First-principles data

* Ho-doped polar orthorhombic HfO2 (Pca2₁) with Ho on 6.25% of cation sites and charge-compensating vacancies on 1.56% of O sites, zero stress, single Hf30Ho2O63 SQS, lowest-energy unconstrained switching path found, 32 f.u. reversed: LDA (remark: not checked against measurements) ferroelectric switching barrier 49.3 meV per formula unit
* reaction Ru(C6H6)(chd)* → Ru(C6H6)* + chd* on Ru(10-15) precovered with 5.9 NH per nm², 1.69 nm² cell, chd: 1,3-cyclohexadiene: harmonic transition-state theory on optB88-vdW//rev-vdW-DF2 (remark: the same calculation in rev-vdW-DF2 missed its lab check on clean surfaces' barriers; the barrier may be far too high, as the path may not begin at the reactant's lowest pose; the layer rearranges into a higher form than its reference, and a lower one may exist; the search may have missed a lower arrangement of the layer; DFT didn't follow the whole path; may be too fast, as any rise to the separated fragments isn't counted) log10 of the reactive sticking probability at 300 °C, assuming no blocking by the layer 0.0
* monoclinic ZrO2, Pt dopant on a Zr site, overall spin moment 0 μB when the defect charge is 0, 1 μB when it is -1: HSE06 (remark: one charge is never the lowest (negative U)) generalized coordinate change ΔQ, charge states 0/-1 2.25 amu^½ Å, largest atomic displacement between the 0 and -1 charge states 0.29 Å
* ScF3(100) at its fivefold site, ligand transfer F* + SiBr4 → Br* + SiFBr3, which hands Br to a top Sc atom (originally bonded to 5 F), 1.62 nm² cell: transition-state theory on r²SCAN+rVV10 (remark: this method missed its lab check on barriers) log10 r (r in s⁻¹ per free site) from the gas phase at 1 Torr, 250 °C 4.0, log10 r (r in s⁻¹ per free site) from the gas phase at 1 Torr, 350 °C 3.4, log10 of the unimolecular rate constant in s⁻¹ at 150 °C, adsorbed state to transition state 9.3, log10 of the unimolecular rate constant in s⁻¹ at 250 °C, adsorbed state to transition state 9.8, log10 of the unimolecular rate constant in s⁻¹ at 350 °C, adsorbed state to transition state 10.1
* transition state in the aqueous cleavage of the Ti-O bond of Ti(OSiH3)2(OH)-OSiH3 (a cluster model of a silicate of Ti) by OH⁻, 3 further explicit waters, etchant at 1 mol/L, hydrolysis; at this point: Ti-O breaks: ωB97M-V/SMD//B3LYP-D4 Ti-O Wiberg bond order (bond to the leaving group) 0.06, q_IAO(central Ti) 1.41 e, partial charge on the leaving oxygen from intrinsic atomic orbital analysis -0.90 e
* amorphous ternary oxide containing indium and gallium in a mole ratio of 1 to 1, Ga atom (bonded to 5 O at 1.87 to 2.01 Å), non-defective cell, melt-quench realization 5: r²SCAN (remark: such values missed their lab check; a learned potential made the glass) gallium-71 quadrupolar coupling C_Q -11.4 MHz, electric-field-gradient (EFG) asymmetry η 0.61
* V_O+H+F near the interface of amorphous HfO2 on amorphous SiO2, 0.3 Å into the a-HfO2 from interface 1: r²SCAN (remark: one site in one model; a metastable level in HSE06; the glass itself may hold the carrier; the same calculation in HSE06 missed its lab check) thermodynamic transition level ε(+2/+1) relative to the valence band maximum of amorphous HfO2 3.85 eV, thermodynamic transition level ε(+1/0) relative to the valence band maximum of amorphous HfO2 0.37 eV
* H3PO4-induced splitting of GaCl2(H2O)-NH2 (GaN model cluster) at its Ga–N bond under aqueous conditions, 3 extra explicit H2O, [etchant] = 1 M, incoming ligand coordinates to the metal first: ωB97M-V/SMD//B3LYP-D4 (remark: this method missed its lab check; the metal has fewer neighbors than in many solids, so may react far more easily than its film; the metal may hold too few waters; ωB97M-V's barriers on metals are below measured ones) Gibbs free energy barrier at 25 °C (largest rise from the reactants or any preceding minimum) 50.6 kJ mol⁻¹, log10 k (Eyring, per bond, k in s⁻¹, 25 °C, 1 M etchant) 3.9
* HfS2(P-3m1):As_S 5.56%, 1.7×10²¹ cm⁻³, bulk layered structure, periodically repeated neutral impurities, r2SCAN+rVV10 lattice of the pure host, spin-orbit coupling not included: r²SCAN on r²SCAN+rVV10 geometries (remark: not checked against measurements; its carriers are neither clearly free nor bound; the valence band edge is ill-defined) shift caused by doping in the lowest of the levels split from the top of the valence band -0.278 eV, weight of the lowest split VBM level in the spectral function 40 %, shift caused by doping in the second lowest of the levels split from the top of the valence band 0.565 eV, spectral weight of the second-lowest sublevel of the split valence band edge 53 %
* clean (111) surface of copper, band of the antisymmetric Mo-O stretch of O bonded to Cu and Mo (one mode per cell) at the reacting site after the step MoO2Cl2 → MoO2Cl* + Cl*, slab model with a cell area of 0.9 nm²: rev-vdW-DF2 (remark: such values missed their lab check in r2SCAN+rVV10; the product may have lower forms) harmonic wavenumber 830 cm-1
* bare cubic TaN(100), distorted, surface N atom (bonded to 4 Ta, and to Al of the adsorbate; 0.2 Å above the adsorbate-free surface's top heavy atom) beside intact adsorbed AlMe2Cl, coverage 0.65 per nm²: PBEsol ΔSCF on r²SCAN+rVV10 geometries (remark: its lab check passed, but had no case like this; the thin slab distorts; the surface is metastable, as it has a lower form; the slab is probably too thin, so it may be 0.4 eV off) N 1s core-level binding energy (CLBE, Fermi-level reference, aligned to one measured peak) 397.99 eV, N 1s binding energy shift relative to the substrate peak -0.65 eV
* CF3CO adsorbed on the Ir(111) surface precovered with 5.8 × 10^14 O atoms/cm², periodic surface cell of 1.03 square nanometres: r²SCAN+rVV10//rev-vdW-DF2 (remark: the same calculation in rev-vdW-DF2 missed its lab check on clean surfaces) E_f (vs. H2O(g), CH4(g), HF(g), H2(g)) 3.98 eV, adsorption energy difference from the bare surface (positive if weaker) 0.27 eV
* α-quartz SiO2(0001) slab with 9.7 F nm⁻² on the surface, etch step (*O)2SiF2 + Cl(g) → (*O)SiClF2 + *O• (Cl• breaking the Si-O back bond, from the Si side), in-plane supercell area: 1.44 nm2: transition-state theory on r²SCAN+rVV10 (remark: this method missed its lab check on barriers; semilocal DFT tends to lower or remove radicals' barriers; without the halogen atom's spin-orbit coupling) log10 r (r in s⁻¹ per free site) from the gas phase at 1 Torr, 25 °C -15.6, log10 r (r in s⁻¹ per free site) from the gas phase at 1 Torr, 250 °C -6.9, log10 r (r in s⁻¹ per free site) from the gas phase at 1 Torr, 600 °C -2.3
* amorphous In-Ga-Zn oxide (In:Ga:Zn = 2:1:3), O atom (bonded to 3 In and 1 Zn; 3.95 Å from the defect) at interstitial H (charge +1; as a hydroxyl; nearest metals Zn at 2.6 Å, Ga at 2.8 Å, In at 2.8 Å, In at 2.8 Å and Ga at 2.9 Å): LAK on r²SCAN geometries (remark: such values missed their lab check; a learned potential made the glass; includes a lasting rearrangement of the glass) ¹⁷O C_Q 2.73 MHz
* zinc blende BN, defect pair of a Be dopant on a B site and a Be dopant on a B site, charge -1, spin 1/2, about C2v symmetry, nucleus: N with 2 B at 1.49 Å and 2 Be at 1.69 to 1.70 Å, with the most spin: r²SCAN on HSE06 geometries (remark: in a test radical the isotropic part was over 25% off the all-electron value) isotropic ¹⁴N hfcc 19.1 MHz, nitrogen-14 anisotropic hyperfine parameter (A∥ − a)/2 18.6 MHz
* transition state of the gas-phase protolysis SiH(N(CH3)2)3 + PH3 → CH3N(CH3)Si(N(CH3)2)(PH2)N(CH3)CH3 + H2, along the singlet reaction coordinate: ωB97X-D3(BJ) Si···H separation in the bond undergoing cleavage 1.71 Å, Si-H Mayer bond order (breaking bond) 0.33, H···P separation in the bond undergoing cleavage 1.82 Å, H-P Mayer bond order (breaking bond) 0.32, Si-P distance (forming bond) 2.67 Å, Mayer's bond order for the nascent silicon-phosphorus bond 0.50
* WF on the Si-terminated tetragonal WSi2(112) surface at an initial F coverage of 9.6 atoms/nm², periodic surface cell of 1.24 square nanometres: rev-vdW-DF2 (remark: this method missed its lab check on clean surfaces; the surface itself rearranges; may include a further rebuilding of the surface) formation energy with W(s), HF(g) and H2(g) as reference states 0.19 eV, adsorption energy difference from the bare surface (positive if weaker) 0.99 eV
* [Te(C3H3O4)(OH)3](aq), seesaw, singlet, ligand bound by 1 carboxyl O, protonated at carboxyl O; ligand, in any protonation state: malonate: ωB97M-V/SMD//B3LYP-D4 with no outer waters WBI(Te–O_carboxyl) 0.26, lowest Te–OH Wiberg bond index 0.72, Te–OH Wiberg bond order (highest value) 0.81
* wet-etch step cleaving the Si-H bond of SiH2(CH3)-H (cluster model of H-rich SiC or SiCO) with OH⁻ in water, 3 added explicit waters, c(etchant) = 1 mol/L, along the associative path: r²SCAN-D4/SMD//B3LYP-D4 (remark: this method missed its lab check) Gibbs free energy barrier at 25 °C (largest rise from the reactants or any preceding minimum) 61.6 kJ mol⁻¹, log10 k (Eyring, per bond, k in s⁻¹, 25 °C, 1 M etchant) 2.0
* a 5-atom Re cluster on monolayer WS2, lowest form found, unreacted with the surface: rev-vdW-DF2 (remark: the same calculation in r2SCAN+rVV10 missed its lab check; the intact adatom is only metastable) binding energy per atom relative to isolated adatoms (positive = bound) 3.33 eV
* B_C–H complex near the interface between SiO2 and the polar faces of 4H-SiC, interface 1 (SiO2 on the silicon face, (0001), of 4H-SiC), 1.3 Å into the 4H-SiC: HISS (remark: one site in one model; its depth differs with its charge; not checked against measurements) energy change on passivation with the atomic chemical potential set by H2 molecules and the Fermi level at the center of the 4H-SiC bandgap (negative if energy is released) -0.21 eV
* Si–N bond-breaking reaction between H3PO4 and SiF3-NHSiH3 (silicon nitride in the cluster approximation) under aqueous conditions, associative path, 1 extra explicit water, 1 M etchant: LC-ωPBE-D3(BJ)/SMD//B3LYP-D4 (remark: this method missed its lab check; ωB97M-V's Si-N barriers are far below those from measured etch rates) Gibbs free energy barrier at 25 °C (largest rise from the reactants or any preceding minimum) 54.6 kJ mol⁻¹, log10 k (Eyring, per bond, k in s⁻¹, 25 °C, 1 M etchant) 3.2
* adsorbate-free Rh(111), reaction NH2* → NH* + H* (ligand's decomposition on a metal; following NH3 → NH2* + H), 0.99 nm² simulation cell: r²SCAN+rVV10 (remark: not checked against measurements; r2SCAN+rVV10's magnetism here may be an artefact) ΔE‡ 0.96 eV, activation energy for the back reaction 1.17 eV
* clean (110) surface of tantalum, O atom (bonded to 3 Ta of the surface) of reacted N2O (split into N2 (on Ta) and O (on Ta)), surface concentration Γ = 0.81 nm⁻²: r²SCAN+rVV10 (remark: other products may be lower) closest O–Ta contact distance to the surface 2.02 Å, maximum bond length r_max(O–Ta_surf) 2.06 Å, vertical distance above the highest heavy atom of the adsorbate-free surface 1.1 Å